First-principles data

Crystal; Space group; System; Functional; Remark; Result
Au2Pb; Fd-3m, No. 227; -; EAM (force field); -; lowest optical phonon at the zone centre (negative if imaginary) 45.71 cm⁻¹
CsRbH2; P4/mmm, No. 123; -; PBEsol+D3(BJ); -; lowest optical phonon at the zone centre (negative if imaginary) 33.40 cm⁻¹
Sr2ZrAu3Sb4; P-4m2, No. 115; -; MACE-MPA-0 (machine-learned potential); -; lowest optical phonon at the zone centre (negative if imaginary) 19.30 cm⁻¹
In4GaP4Sb; Imm2, No. 44; -; DFT-PBEsol; -; lowest optical phonon at the zone centre (negative if imaginary) 32.98 cm⁻¹
Rh3Zn2Sb; P-3m1, No. 164; -; PET-MAD-S 1.6 (machine-learned potential); -; lowest optical phonon at the zone centre (negative if imaginary) 109.2 cm⁻¹
BiSeI; P21/m; -; DFT (LDA); doubtful: it relaxed to a cell whose proportions differ from the given one's by over 8%; lowest optical phonon at the zone centre (negative if imaginary) 40.23 cm⁻¹
scheelite-type KTcO4; -; -; DFT-PBEsol; -; "lowest optical phonon at the zone centre (negative if imaginary) 63.13 cm⁻¹; mean electronic relative permittivity 2.820; long-wavelength refractive index (mean over directions) 1.679; birefringence (extraordinary less ordinary index) 0.047"
Ga5N2Sb3; R3m, No. 160; -; PET-OMat-S (machine-learned potential); -; lowest optical phonon at the zone centre (negative if imaginary) 32.19 cm⁻¹
CaSiN2; P4/nmm, No. 129; -; DFT-PBEsol; -; "lowest optical phonon at the zone centre (negative if imaginary) 179.3 cm⁻¹; onset of strong absorption (10 per μm) 3.163 eV; reflectance at 589 nm 18.95 %; refractive index at 589 nm 2.541; extinction coefficient at 589 nm 0.041; refractive index at 193 nm 2.642"
Ti3NbRu3Co; P4mm, No. 99; -; MACE-MPA-0 (machine-learned potential); -; lowest optical phonon at the zone centre (negative if imaginary) 61.03 cm⁻¹
LaIn2BiTe4; P2/m, No. 10; -; DFT-PBEsol; -; lowest optical phonon at the zone centre (negative if imaginary) 20.75 cm⁻¹
La2Rh4FeSb3; P-4m2, No. 115; -; PET-OMat-S (machine-learned potential); -; lowest optical phonon at the zone centre (negative if imaginary) 56.73 cm⁻¹
Fe3N; P-6m2; -; DFT-PBEsol; -; lowest optical phonon at the zone centre (negative if imaginary) 131.0 cm⁻¹
BaRu3Ni2; P6/mmm; -; DFT (r2SCAN); -; lowest optical phonon at the zone centre (negative if imaginary) -156.0 cm⁻¹
Bi3Sb2S2; C2/m; -; PET-OMAD-S (machine-learned potential); -; lowest optical phonon at the zone centre (negative if imaginary) 10.78 cm⁻¹
Lu6PtIn2; P-62m; -; PET-OMat-S (machine-learned potential); -; lowest optical phonon at the zone centre (negative if imaginary) 40.84 cm⁻¹
C26H28N4O2; P21/c; at 0.5 GPa; r2SCAN+D3(BJ); doubtful: the cell isn't fully relaxed; lowest optical phonon at the zone centre (negative if imaginary) 27.93 cm⁻¹
Ge4SSeTe2; Fmm2, No. 42; -; PET-MAD-S 1.6 (machine-learned potential); -; lowest optical phonon at the zone centre (negative if imaginary) -110.6 cm⁻¹
CrRh2S4; Fd-3m, No. 227; -; vdW-DF2; -; lowest optical phonon at the zone centre (negative if imaginary) 73.17 cm⁻¹
K2Sn2O5; C2/m, No. 12; -; MACE-MPA-0 (machine-learned potential); -; lowest optical phonon at the zone centre (negative if imaginary) -99.86 cm⁻¹
HfRuI6; P-31m, No. 162; -; rev-vdW-DF2; -; lowest optical phonon at the zone centre (negative if imaginary) -48.42 cm⁻¹
Ba2AgB2S6; C2/m, No. 12; -; MACE-MPA-0 (machine-learned potential); -; lowest optical phonon at the zone centre (negative if imaginary) 47.81 cm⁻¹
RuIr2AgCu4; R-3m; -; SevenNet-0 (machine-learned potential); -; lowest optical phonon at the zone centre (negative if imaginary) 60.11 cm⁻¹
Ba6Mn2N6O; R-3, No. 148; -; PET-OMat-S (machine-learned potential); -; lowest optical phonon at the zone centre (negative if imaginary) 54.15 cm⁻¹
Al2PAs; Pmn21; +2.4% uniaxial strain along [010], other dimensions held; DFT-PBEsol; -; "lowest optical phonon at the zone centre (negative if imaginary) 64.02 cm⁻¹; mean electronic relative permittivity 9.074; long-wavelength refractive index (mean over directions) 3.012"
Ta5Sn2C3; R-3m, No. 166; -; PET-OMat-S (machine-learned potential); -; lowest optical phonon at the zone centre (negative if imaginary) 42.71 cm⁻¹
NbCo2Al6; Fmmm, No. 69; -; MACE-MPA-0 (machine-learned potential); -; lowest optical phonon at the zone centre (negative if imaginary) 65.61 cm⁻¹
C5H5BrNO4Re; P-1, No. 2; at a pressure of 1 GPa; rVV10; -; lowest optical phonon at the zone centre (negative if imaginary) 24.59 cm⁻¹
Nb3WCo8Al4; Pm-3m; -; MACE-MPA-0 (machine-learned potential); -; lowest optical phonon at the zone centre (negative if imaginary) 42.93 cm⁻¹
AlSe; -; 2D slab; rev-vdW-DF2; -; lowest optical phonon at the zone centre (negative if imaginary) 60.41 cm⁻¹
CdAlSbSe; R3m; -; DFT (r2SCAN); -; lowest optical phonon at the zone centre (negative if imaginary) 44.67 cm⁻¹
TaRhCu4; F-43m, No. 216; -; hybrid DFT (HSE06); -; lowest optical phonon at the zone centre (negative if imaginary) 87.58 cm⁻¹